crystal & space group & case & theory & remark & result \\
\hline
vacant O site with Cl introduced at the defect near the boundary between Al2O3 and (001)-oriented Si & - & 0.2 Å into the amorphous Al2O3 from interface 1, the upper (001) face of Si against Al2O3 & HISS & one site in one model; shallow levels aren't counted & stable charge across the gap of Si 1 e \\
B-substituted ZnO (P63mc, Zn-site dopant fraction 1.39%, dopant density 5.9×10²⁰ cm⁻³) & - & periodic array of neutral dopants, at the undoped r2SCAN lattice, no spin-orbit coupling & LAK on r2SCAN geometries & not checked against measurements & dopant scattering potential for electrons (rms matrix element times cell volume, between states 0.40 Å⁻¹ apart and 0.54 eV from the band edge) 71 eV Å³ \\
amorphous In-Ga-Zn oxide (In:Ga:Zn = 5:1:3) & - & O atom (neighbours Zn at 2.01 Å (which has 5 O), In at 2.10 Å (6 O), In at 2.10 Å (5 O), In at 2.27 Å (6 O)), defect-free, quenched sample 6, 1 eV broadening, energy scale calibrated to ZnO's measured peak & r2SCAN with a full core hole & not checked against measurements; a learned potential made the glass & peak cross-section of the O K-edge absorption (1st of 4 peaks) 0.75 Mb; peak cross-section of the O K-edge absorption (2nd of 4 peaks) 0.95 Mb; peak cross-section of the O K-edge absorption (3rd of 4 peaks) 0.74 Mb; peak cross-section of the O K-edge absorption (4th of 4 peaks) 0.51 Mb \\
amorphous In-Ga-Zn oxide (In:Ga:Zn = 1:2:1) & - & Zn atom (with a share of the trapped electrons; neighbours O at 1.94, 1.97 and 2.04 Å; nearest metal In at 2.66 Å; 1.74 Å from the defect) at an O vacancy (charge 0; the missing O was bonded to 2 In, 1 Ga and 1 Zn; nearest metals Zn at 1.7 Å, In at 2.1 Å, In at 2.1 Å, Ga at 2.5 Å and In at 3.3 Å) & r2SCAN meta-GGA & such values missed their lab check; a learned potential made the glass; the sign means little, as η is near 1 & quadrupole coupling C_Q of ⁶⁷Zn -9.6 MHz; field-gradient asymmetry η 0.91 \\
θ-Al2O3 & C2/m, no. 12 & H–Ga complex (H(i)–Ga(Al)), charge +1, C1 symmetry, local vibrational mode: the 2nd highest of 3, a bend or wag of H across its bonds to O and O & HSE06 at r2SCAN's lattice & - & harmonic wavenumber (100-site cell, one k-point) 1433 cm-1 \\
the aqueous cleavage of the Si-N bond of Si(NH2)F2-N(SiH3)2 (a cluster model of silicon nitride) by H3PO4 with H3O⁺ & - & 3 further explicit waters, etchant at 1 mol/L, its parts already together, associative path & PBE0-D3(BJ)/SMD//B3LYP-D4 & this method missed its lab check & Gibbs energy of the fourth intermediate relative to the separated reactants (adduct, 25 °C) -49.2 kJ/mol; Gibbs energy of the fifth transition state relative to the separated reactants (Si-N breaks, 25 °C) -19.3 kJ/mol; Gibbs energy of the product complex relative to the separated reactants (25 °C) -58.7 kJ/mol \\
sinoite (Si2N2O) & - & F–B complex (F(O)–B(Si)), in its lowest form at each charge & DD-r2SCAN & not checked against measurements & relaxation volume (charge 0) -2.7 Å³; slope of the formation energy with tensile biaxial strain in the (001) plane (charge 0) -31 meV/%; slope of the formation energy with tensile strain under uniaxial stress along [100] (charge 0) -62 meV/% \\
near-interface V_O–Cl defect in the o-Hf0.5Zr0.5O2(100)/a-Al2O3 stack & - & 0.7 Å into the amorphous Al2O3 from interface 1 & HSE06 hybrid DFT & one site in one model; not checked against measurements & binding energy (positive if bound) relative to a free Cl atom (charge +1 before and after) 2.90 eV; binding energy (positive if bound) relative to a free Cl atom (Fermi level at the CBM of orthorhombic Hf0.5Zr0.5O2) 2.10 eV \\
(101) face of α-cristobalite (SiO2) bearing 4.9 single silanols (≡Si–OH) per square nanometre & - & reaction O-H* + BCl3 + pyridine → O-BCl2* + pyridine·HCl (first ligand exchange), 1.63 nm² cell & HSE06-D3(BJ)//r2SCAN+rVV10 with a ωB97M-V cluster correction & r2SCAN+rVV10 missed its lab check on barriers; a higher saddle may lie on the way; the saddle covers only a later part of the step & activation barrier (from the start of the path) 0.16 eV; transition-state energy (relative to the separated reactants) -2.58 eV; overall barrier (largest rise from any state to a later one, desorption included) 1.65 eV \\
W in place of Ru at the Σ = 9 (221) symmetric tilt grain boundary (tilt axis [1-10]) in CsCl-type RuAl & - & one solute atom per 0.80 nm² & r2SCAN meta-GGA & not checked against measurements & segregation energy from a substitutional site in bulk RuAl (negative if bound) (most stable site) -1.06 eV \\
one additional Ar atom incorporated in an amorphous Ta2N matrix & - & in one cell, at the highest saddle of the easiest endless path, with nearby atoms Ta 2.42, Ta 2.44, Ta 2.51, N 2.58, N 2.59, N 2.61, Ta 2.72, Ta 3.01, Ta 3.01 Å away, without zero-point energy & PBEsol on rescaled r2SCAN geometries & not checked against measurements; for H in metallic glasses such barriers are mostly above the measured ones; a learned potential made the glass & activation energy of permeation (per atom, from Ar gas) 8.60 eV \\
Au & Fm-3m, no. 225 & free-standing (111) slab, 0.71 nm thick,, 3 atomic layers, with 6.8 F atoms/nm² adsorbed in an ordered layer on the top face, 300 K, current along [10-1] & RPBE on rescaled r2SCAN geometries & not checked against measurements & ballistic conductance per width (Fermi level shifted by -0.2 eV) 5.23 G₀/nm; ballistic conductance per width (Fermi level shifted by -0.1 eV) 5.37 G₀/nm; ballistic conductance per width (Fermi level shifted by +0.1 eV) 5.53 G₀/nm; ballistic conductance per width (Fermi level shifted by +0.2 eV) 5.59 G₀/nm \\